First-principles data

| crystal | symmetry | case | method | remark | result |
|---|---|---|---|---|---|
| reaction CH2CHCH* + O* → CHCHCH* + OH* on the Mo(110) surface | - | - | harmonic transition-state theory on rev-vdW-DF2 | this method missed its lab check on barriers | log10 of the forward reaction rate per site in s⁻¹ at unit coverages and 200 °C -0.1; log10 of the forward reaction rate per site in s⁻¹ at unit coverages and 300 °C 2.2; log10 of the forward reaction rate per site in s⁻¹ at unit coverages and 400 °C 3.8; log10 of the reverse reaction rate per site in s⁻¹ at unit coverages and 300 °C 7.5 |
| IGZO (ZnInGaO4) | R3m | Co_Ga defect, ordered structure, neutral charge state, 2 unpaired electrons, defect concentration 1×10²⁰ cm⁻³ | HSE06 (partly with r²SCAN force constants) + T-matrix and Boltzmann transport | the same calculation in r2SCAN missed its lab check; leaves out scattering by the defect's spin or reorientation; the real, disordered material conducts heat much less well | κ_lat perpendicular to c at 300 K 27.7 W/m·K; c-axis lattice thermal conductivity κ_L at 300 K 19.5 W/m·K |
| the gas-phase reaction ZnH(SMe) → Zn + MeSH | - | - | CCSD(T)//PBE0-D3(BJ) | not checked against measurements | one-step activation enthalpy at 298 K 246.1 kJ mol⁻¹ |
| ordered PbZr0.5Ti0.5O3 | R3m | As_Pb defect, site 3a, first coordination shell 9 × O, average site–O distance 2.77 Å | r2SCAN | this charge state isn't settled | arsenic Bader net charge at a total defect charge of -1 0.70 e |
| aqueous conversion of [AgI2(H2O)]⁻ (trigonal planar, singlet) to [AgI2]⁻ (linear, singlet) | - | H₂O(l) used to balance the equation | ωB97M-V/SMD//B3LYP-D4 with 12 explicit outer waters and a learned potential's vibrations | not checked against measurements; unsure by about 10 kJ/mol | standard Gibbs energy change at 25 °C 9.0 kJ mol⁻¹ |
| BaF2(111) | - | reaction Ba* + 2 F* + HI(g) → Ba vacancy + BaFI(g) + HF(g) at a top Ba atom (originally bonded to 7 F), 1.48 nm² surface cell | rev-vdW-DF2//r²SCAN+rVV10 | r2SCAN+rVV10 missed its lab check on which materials etch | overall reaction energy per atom removed 5.20 eV |
| isolated system of one neutral sulfur atom and one neutral krypton atom | - | ΔE = E_pair − ΣE_atom, lowest electronic state identified | scalar-relativistic PBE0 | not checked against measurements | interatomic potential at 0.2 Å 10709.8 eV; interatomic potential at 0.25 Å 6578.6 eV; interatomic potential at 0.3 Å 4276.3 eV; interatomic potential at 0.35 Å 2935.1 eV; interatomic potential at 0.4 Å 2111.9 eV; interatomic potential at 0.45 Å 1563.6 eV |
| 4H-carborundum | P63mc | Au_i diffusion, path: the lowest for long-range travel within one plane, charge +1 | r2SCAN | a rival form or path lies close; not checked against measurements | lowest principal value of the migration dipole tensor, P_saddle − ⟨P_ground⟩ with the ground state averaged over its orientations (positive when it dilates the lattice) -6.6 eV; ΔP_2 (ΔP_1 ≤ ΔP_2 ≤ ΔP_3), principal values of the saddle-point elastic dipole minus the orientation-averaged ground-state dipole, positive = expansive -1.0 eV; max. principal value of the migration dipole tensor, transition state minus orientational average of the ground state (> 0 for expansion) 19.0 eV |
| isolated system of one neutral nickel atom and one neutral thallium atom | - | head-on approach along the lowest potential curve found, at the stated c.m. energy | scalar-relativistic CCSD(T) | not checked against measurements; lacks spin-orbit coupling, which matters here | minimum approach distance at an energy of 1 eV 1.946 Å; minimum approach distance at an energy of 3 eV 1.830 Å; minimum approach distance at an energy of 10 eV 1.630 Å; minimum approach distance at an energy of 100 eV 1.141 Å |
| zinc-blende aluminium arsenide | F-43m | O_As defect, defect charge -1, O relaxes away from the ideal site | HSE06 | - | smallest eigenvalue of the on-site force-constant matrix of O 4.4 eV/Å²; on-site force constant of O along the intermediate principal axis 8.7 eV/Å²; on-site force constant of O along the stiffest direction 17.2 eV/Å² |
| gas-phase reaction InCl2(NHEt) → InCl2(NH2) + C2H4 | - | - | ωB97M-V | - | magnitude of the imaginary frequency at the transition state 1183 cm⁻¹; TS C-H bond distance (cleaving bond) 1.725 Å; TS N-C bond distance (cleaving bond) 1.576 Å; TS N-H bond distance (bond being made) 1.149 Å |
| product complex of the gas-phase silylation ScCp3 + SiH4 → Sc(SiH3)Cp2 + CpH | - | singlet state | PBE0-D3(BJ)//ωB97X-D3(BJ) | not checked against measurements | H − H(separated reactants) at 298 K 37.3 kJ mol⁻¹ |
| parallel bilayer of PtS2 on GaS midway between AbbA BcA and AbbA CaB stacking | - | site order bottom to top, uppercase = anion, coherently strained layers | rev-vdW-DF2 | not checked against measurements; sensitive to the choice of valence shells | stacking energy relative to AbbA BcA 19.34 meV per unit cell; van der Waals gap (distance between facing atomic planes) 3.110 Å |
| clean Ru(0001) | - | reaction [C7H5O]* + Hf(NMe2)4 → NMe2* + [C7H5O]Hf(NMe2)3* (Hf(NMe2)4 = tetrakis(dimethylamido)hafnium) at a full inhibitor layer of benzaldehyde (bound by benzaldehyde → C7H5O* + ½ H2; 2.5 per nm²), less one molecule per cell,, supercell area 1.57 nm², p_gas = 10 Pa | transition-state theory on optB88-vdW//r²SCAN+rVV10 | not checked against measurements; from a constrained structure, not a true saddle; the true top may be higher; with estimated vibrations | E_a(from adsorbed state, 250 °C) in the Arrhenius rate law 0.11 eV; log10(k/s⁻¹) from the adsorbed state at 250 °C 12.0; log10 of the back-reaction rate constant in s⁻¹ at 250 °C 4.3; log₁₀ of the forward reaction rate per surface site (s⁻¹) at 250 °C, back reaction ignored 3.1 |
| splitting of Si(OSiH3)F2-OSiH3 (SiO2 model cluster) at the Si–O bond by H2O2 (its O–O bond remaining unbroken) under aqueous conditions | - | 3 extra explicit H2O, [etchant] = 1 M, associative pathway | ωB97M-V/SMD//B3LYP-D4 | this method missed its lab check | ΔG‡ at 25 °C (maximum rise in G from the reactants or any prior minimum) 72.7 kJ mol⁻¹; log10 of the per-bond transition state theory rate in s⁻¹ at 25 °C in 1 M etchant 0.0; per-bond log_10(k_TST/L mol⁻¹ s⁻¹) at 25 °C in the dilute limit 0.0 |
| polar Pca2₁ phase of ZrO2 with 6.25 cat.% Y and compensating vacancies on 1.56% of O sites | - | (001)-oriented film at 0% biaxial strain, single Zr30Y2O63 special quasirandom structure | r²SCAN+rVV10 | - | density (ρ) 5.942 g/cm³; ω_eff of the polar phonons 298 cm⁻¹ |
| Al(Me-amd)(CH3)* → Al(Me-amd)* + CH3* on the Al/Ni-terminated NiAl(110) surface | - | Me-amd: N,N'-dimethylacetamidinate | rev-vdW-DF2 | this method puts whole depositions too far uphill | reaction energy relative to isolated adsorbed species, without coadsorbate interactions 0.59 eV |
| dissociative ionization of gaseous SiHFBr into SiFBr + H⁺ + 2 e⁻ by electron impact | - | - | CCSD(T)//ωB97X-D3(BJ) | not checked against measurements | thermochemical threshold E_th(0 K) 15.48 eV |
| tetragonal HfO2 in P42/nmc with Zr on 50% of cation sites, dopants filling adjacent cation planes in sequence, normal to c of the polar phase | - | Hf16Zr16O64 cell at its equilibrium lattice parameters | PBEsol | the same calculation in r2SCAN+rVV10 missed its lab check; functionals disagree widely | direction-averaged clamped-strain static permittivity 63.8; ε_min^S (static, smallest principal value) 18.8; intermediate principal component of the static permittivity tensor (clamped) 84.3; largest principal static dielectric constant at fixed strain 88.2 |
| polar Pca2₁ phase of Hf0.5Zr0.5O2 with 12.5 cat.% B and compensating vacancies on 3.12% of O sites | - | cell and ions relaxed to zero stress, single Hf14Zr14B4O62 SQS cell, single-domain state, 1 along the long axis, 3 along P measured from the fluorite phase | r2SCAN | not checked against measurements | second-order elastic constant C44 62 GPa; second-order elastic constant C55 56 GPa; second-order elastic constant C66 67 GPa |
| layered hexagonal Al0.67Sc0.33N doped with 50 cat% Ga, held flat | - | fully relaxed, single Ga24Sc16Al8N48 SQS | r²SCAN+rVV10 | - | effective coordination of N atoms 4.3; d_mean(N), bond length 2.033 Å |
| the gas-phase reaction ZnH(OH) → ZnH + OH | - | - | a collision-limit estimate on PBE0-D3(BJ) | not checked against measurements | log10 of an upper bound on the high-pressure rate constant in s⁻¹ at 200 °C -28.3; log10 of an upper bound on the high-pressure rate constant in s⁻¹ at 300 °C -20.4; log10 of an upper bound on the high-pressure rate constant in s⁻¹ at 400 °C -14.8 |
| wurtzite zinc(II) oxide | P63mc | Va_O–Va_Zn center, charge +1, spin 1/2, about C1 symmetry, nucleus: O with 3 Zn at 1.88 to 1.90 Å, 3.48 Å from the atom with the most spin | r²SCAN on HSE06 geometries | - | ¹⁷O quadrupole coupling constant 3.38 MHz; local spin population from Voronoi analysis 0.043 electrons |
| a regular Si-O bond near the interface of SiO2 on the polar faces of GaN | - | 1.3 Å into the amorphous SiO2 from interface 1, the Ga face, (0001), of GaN against SiO2, total charge 0, reaction: Si-O + HF → Si-F + H-O | r²SCAN+rVV10 + transition-state theory with a kT/h prefactor | one path at one site in one model; not checked against measurements | log10 k_f (k_f in s⁻¹, ZPE-corrected) at 125 °C -11.6; log10 k_f (k_f in s⁻¹, ZPE-corrected) at 400 °C -1.3; log10 of the reverse-reaction rate per second with zero-point vibrational energy correction, 125 °C -15.0; log10 of the reverse-reaction rate per second with zero-point vibrational energy correction, 400 °C -3.3 |